Simulation summary

1. Ru2CoNiAl4 (space group Cmmm): r2SCAN+rVV10 (remark: doubtful: it includes the strain energy of another functional's geometry) ΔH_mix relative to RuCoAl2 (P4/mmm) and RuNiAl2 (P4/mmm) -7.733 meV/atom